formula	case	theory	remark	result
*Rh(CH₃)(CO)₂ + *H → *Rh(CO)₂ + *CH₄ on Rh(100)	-	harmonic transition-state theory on rev-vdW-DF2	this method missed its lab check on barriers; the saddle is only one stage's, and another may be higher; DFT didn't follow the whole path	base-10 logarithm of the per-site forward rate constant in s⁻¹ at 200 °C and unit coverages 7.1; base-10 logarithm of the per-site forward rate constant in s⁻¹ at 300 °C and unit coverages 8.1; base-10 logarithm of the per-site forward rate constant in s⁻¹ at 400 °C and unit coverages 8.9; log10 of the reverse rate coefficient in s⁻¹ per surface site at 300 °C, for unit coverages of the reacting species 5.8
CH₃OH* dissociation to CH₃O* + H* at the (100) surface of iridium	-	harmonic transition-state theory on RPBE//rev-vdW-DF2	-	log10(k_f/s⁻¹) at 200 °C 7.1; log10(k_f/s⁻¹) at 300 °C 8.1; log10(k_f/s⁻¹) at 400 °C 8.7; log10 of the reverse rate coefficient in s⁻¹ per surface site at 300 °C, for unit coverages of the reacting species 5.5; log10 of the reactive sticking coefficient at 300 °C -7.5
elementary step MoO₂Cl₂* → MoO₂Cl* + Cl* on CH₃-covered Mo(321) with 7.2 preadsorbed CH₃ per nm²	in-plane cell area 1.11 nm²	harmonic transition-state theory on RPBE//rev-vdW-DF2	the layer rearranges into a higher form than its reference, and a lower one may exist; the barrier may be too high, as the path starts above the reactants' lowest state; the search may have missed a lower arrangement of the layer; no saddle was found on the path; may be too fast, as any rise to the separated fragments isn't counted	log10(k_f/s⁻¹) at 200 °C 7.0; log10(k_f/s⁻¹) at 300 °C 8.2; log10(k_f/s⁻¹) at 400 °C 9.1
reaction Ru(EtCp)(dmpd)* + O* → Ru(EtCp)* + CH3C(CH2)CHC(CH3)CH2O* on Ru(0001) precovered with 7.5 O per nm²	1.59 nm² cell, dmpd: 2,4-dimethylpentadienyl	harmonic transition-state theory on optB88-vdW//rev-vdW-DF2	the same calculation in rev-vdW-DF2 missed its lab check on clean surfaces' barriers; the barrier may be too low, as DFT didn't follow the whole path; the path may rise further; only an estimate, as no saddle converged; may be too fast, as any rise to the separated fragments isn't counted	base-10 logarithm of the per-site forward rate constant in s⁻¹ at 200 °C and unit coverages -17.7; base-10 logarithm of the per-site forward rate constant in s⁻¹ at 300 °C and unit coverages -12.1; base-10 logarithm of the per-site forward rate constant in s⁻¹ at 400 °C and unit coverages -8.1